amorphous SiO2 with 4.1 OH/nm², reaction [C7H17NO2Si]H* + MoCl5 → [C7H17NO2Si]MoCl4* + HCl at a full inhibitor layer of (3-aminopropyl)triethoxysilane (bound by APTES + H* → SiC7H18NO2* + C2H6O; 1.4 per nm²), cell footprint 1.45 nm² by HSE06-D3(BJ)//r²SCAN+rVV10 (remark: not checked against measurements; one patch of a glass that a learned potential made; the separated products may be too high; the slab has a lower form) → reaction energy between isolated reactants and isolated products -0.52 eV
the reaction CH3CH(CH3)NC(CH3)N* → CH3C(CH3)NC(CH3)N* + H* on Al/Ni-terminated NiAl(110) by RPBE//rev-vdW-DF2 (remark: not checked against measurements) → reaction energy for separately adsorbed reactants and products 0.81 eV
the reaction Ti(C2H5)Cl3* → Ti(C2H4)Cl3* + H* on Al-terminated γ-TiAl(110) by RPBE//rev-vdW-DF2 (remark: this method puts whole depositions too far uphill) → reaction energy for separately adsorbed reactants and products 0.28 eV
otherwise hydrogen-covered (000-1) face of 4H-SiC with bilayer steps, reaction SiH2(g) → SiH2* (addition to dangling bonds; one Si atom bonds to the bare site) at a bare Si atom at a step's edge, with an H-terminated Si neighbour, 2.62 nm² supercell by HSE06-D3(BJ)//r²SCAN+rVV10 (remark: not checked against measurements; a structure isn't fully relaxed) → ΔE_rxn from the separated reactants to the product -2.92 eV
dissociation of Al(N(CH3)2)3F* into Al(N(CH3)2)2F* and N(CH3)2* on Al/Rh-terminated RhAl(110) by r²SCAN+rVV10//rev-vdW-DF2 (remark: this method puts whole depositions too far uphill) → reaction energy for separately adsorbed reactants and products -0.37 eV
2×1-reconstructed Si(001), otherwise H-terminated, reaction GeH3* + H* → GeH2* + H2(g) (elimination from an adsorbed fragment; the group's H leaves with the other site's H) at the two atoms of one dimer (Ge-GeH3 and Ge-H), cell cross-section 2.36 nm² parallel to the surface by r²SCAN+rVV10 (remark: not checked against measurements) → best-site reaction energy, products separated 1.10 eV
amorphous Si3N4 with 4.3 NH2 and 4.3 NH per nm², etch step (*N)2SiF2 + HF(g) + H2O(g) → (*N)SiF3 + *NH + H2O(g) (HF breaking the Si-N back bond, with H2O as the proton's relay; once the site has reacted with 1 HF), at the Si that starts bonded to F at 1.59, F at 1.61, N at 1.73 and N at 1.75 Å, whose 1.73 Å bond breaks, 1.16 nm² cell by HSE06-D3(BJ)//r²SCAN+rVV10 (remark: not checked against measurements; its edge-sharing tetrahedra may be unusually reactive; one patch of a glass that a learned potential made; one site of one small amorphous model; the surface is metastable, as it has a lower form) → ΔE_rxn with reactants and products at infinite separation -0.10 eV, energy of the adsorbed products relative to the separated reactants -0.63 eV
the reaction PO* → O* + P* on Rh(211) by optB88-vdW//rev-vdW-DF2 (remark: not checked against measurements) → reaction energy for separately adsorbed reactants and products -0.11 eV
surface dissociation step SiF2* + * → SiF* + F* on Ni/Si-terminated NiSi(111) by optB88-vdW//rev-vdW-DF2 (remark: not checked against measurements) → reaction energy for separately adsorbed reactants and products -0.53 eV
a-SiO2 with OH:Si = 1:6 (Si36O75H6 cell), reaction Si-O + H2O → Si-OH + H-O of one molecule with one Si-O bond, single typical site: bond length 1.62 Å, Si under attack with 4 O neighbors, departing O with 2 Si neighbors and a bond angle of 131° by PBE0-D3(BJ) on r²SCAN+rVV10 geometries (remark: the same calculation in r2SCAN+rVV10 missed its lab check on reaction energies; the glass is a bond-switching model) → product-state energy with the free molecule plus empty glass as the zero of energy (negative = more stable) 0.54 eV
bare Ru(0001), reaction [C2F3O2]* + Hf(NMe2)4 → NMe2* + [C2F3O2]Hf(NMe2)3* (Hf(NMe2)4 = tetrakis(dimethylamido)hafnium) at a full inhibitor layer of CF3COOH (bound by CF3COOH → C2O2F3* + ½ H2; 6.3 per nm²), less one molecule per cell,, 1.57 nm² cell by optB88-vdW//r²SCAN+rVV10 (remark: not checked against measurements) → reaction energy to the adsorbed products, relative to the separated reactants -1.59 eV
reaction IrCl(CO)3* + Si* → Ir(CO)3* + SiCl* on Si-terminated IrSi(011) (axes b < a < c) by r²SCAN+rVV10//rev-vdW-DF2 (remark: this method puts whole depositions too far uphill) → reaction energy for separately adsorbed reactants and products -0.80 eV